When a 2D form of WCTe (Cmc2₁, no. 36) (thickness 1 layer) is calculated with DFT (PBEsol), the work function φ is 4.2 eV.

We ran DFT (PBE) on a P dopant on a Te site (P(Te)) (next to 3 Bi) in a sheet of GeBi₂Te₄ (substituted fraction x = 1/16) (remark: doubtful) and found that its work function φ is 5.0 eV.

We ran DFT (PBE) on the (110) facet of K-Tl-Bi compound KTl₂Bi (Fm3̄m, no. 225) (thickness t = 11.5 Å) (remark: doubtful) and found that its work function φ is 3.0 eV.

When the (100) facet of CoNiSi₂ (cobalt nickel silicide) (Pmn2₁, no. 31) (thickness t = 4.8 Å) is calculated with DFT (PBE), the work function φ is 4.8 eV.

When the (010) facet of Pt2Mo-type Ni₂V (Immm, no. 71) (thickness t = 5.3 Å) is calculated with DFT (PBE), the work function φ is 4.5 eV.

We ran DFT (r2SCAN) on the (101̄0) facet of C14 Os₂Zr (thickness t = 4.5 Å) and found that its work function φ is 3.9 eV.

When the (112̄0) facet of B₂NP (R3m, no. 160) (thickness t = 4.4 Å) is calculated with optB88-vdW, the work function φ is 5.7 eV.

We ran DFT (PBE) on the (010) surface of TiSi (Cmmm) (8.3 Å film) and found that its work function φ is 3.6 eV.

When the (001) facet of tetragonal WSi₂ (I4/mmm, no. 139) (thickness t = 11.7 Å) is calculated with DFT (PBEsol), the work function φ is 4.5 eV. When WSi2 (I4/mmm) is measured, the work function is 4.7 eV (approximate mid-value of reported values).

We ran DFT (PBE) on a thin film exposing the (100) face of NiGe (nickel germanide) (~8 Å thick, outermost Ge replaced by Al) and found that its work function φ is 4.2 eV.

When the (100) facet of HfZrN₂ (hafnium zirconium nitride) (Pmmn, no. 59) (thickness t = 9.4 Å) is calculated with DFT (r2SCAN), the work function φ is 4.0 eV.

We ran DFT (PBEsol) on a neutral W vacancy in a sheet of ReMoW2S8 (36-atom cell) and found that its work function φ is 5.3 eV.

When a 2D form of orthorhombic NiTa₂Se₅ (2-layer-thick film) is calculated with rev-vdW-DF2, the work function φ is 5.1 eV.

We ran DFT (PBE) on the (101̄0) facet of Re₂N (rhenium nitride) (P6₃/mmc, no. 194) (thickness t = 9.9 Å) and found that its work function φ is 5.2 eV.

When the (100) facet of PtNiSi₂ (platinum nickel silicide) (Pmn2₁, no. 31) (thickness t = 3.5 Å) is calculated with DFT (r2SCAN), the work function φ is 4.7 eV.

We ran DFT (r2SCAN) on the (100) facet of Pt-Cu-Al compound PtCuAl₄ (I422, no. 97) (thickness t = 9.2 Å) and found that its work function φ is 4.3 eV.

We ran DFT (PBE) on the (100) facet of VNbS₄ (vanadium niobium sulfide) (Cmmm, no. 65) (thickness t = 4.1 Å) and found that its work function φ is 5.4 eV.

We ran DFT-LDA on the (010) facet of NiPdGe₂ (nickel palladium germanide) (Pmn2₁, no. 31) (thickness t = 11.3 Å) and found that its work function φ is 4.9 eV.

We ran DFT (PBEsol) on the (101̄0) facet of Zr₃C₂N (P3̄1m, no. 162) (thickness t = 4.9 Å) and found that its work function φ is 3.3 eV.

When the (100) facet of Mo₂Ti₂CN (I4̄m2, no. 119) (thickness t = 4.2 Å) is calculated with DFT (PBEsol), the work function φ is 4.0 eV.

We ran DFT (PBE) on the (010) facet of CoNiB (cobalt nickel boride) (Ima2, no. 46) (thickness t = 4.9 Å) and found that its work function φ is 3.9 eV.

We ran DFT (PBEsol) on a thin film exposing the (0001) face of Cu-Al compound Cu₂Al₃ (~10 Å thick, outermost Al replaced by Sn) and found that its work function φ is 4.2 eV.

When an As dopant on a S site (As(S)) in a sheet of GeS (substituted fraction x = 1/16) is calculated with DFT (PBEsol), the work function φ is 4.8 eV.

When the (010) facet of Ir₂Se₃ (iridium selenide) (Pbcn, no. 60) (thickness t = 6.3 Å) is calculated with DFT (PBE), the work function φ is 5.0 eV.

When the (10-10) surface of h-ZrRuP (P-62m) (5.6 Å film) is calculated with DFT (PBE), the work function φ is 3.6 eV.

We ran DFT (PBEsol) on the (110) facet of Na-Bi compound NaBi (P4/mmm, no. 123) (thickness t = 19.2 Å) and found that its work function φ is 3.2 eV.

When the (100) facet of CeNi₂GaAs (cerium nickel gallium arsenide) (I4mm, no. 107) (thickness t = 8.1 Å) is calculated with DFT (r2SCAN), the work function φ is 4.0 eV.

When the (100) facet of MnP-type FeP (thickness t = 10.2 Å) is calculated with DFT (PBEsol) (remark: not the ground state), the work function φ is 5.0 eV.

We ran r²SCAN+rVV10 on the (110) facet of RuCoNiGe₆ (ruthenium cobalt nickel germanide) (Imm2, no. 44) (thickness t = 6.6 Å) and found that its work function φ is 4.9 eV.

When a 2D form of CdI2-type CoO₂ (3-layer-thick film) is calculated with r²SCAN+rVV10, the work function φ is 8.1 eV.

When a 2D form of PtPI (P3m1, no. 156) (2-layer-thick film) is calculated with DFT-LDA (remark: doubtful), the work function φ is 4.2 eV.

When a (100) film of Y2Ni2Ge (about 8 Å thick (on the ordered crystal's own axes), with Co for the outermost Ni) is calculated with DFT-LDA, the work function φ is 3.8 eV.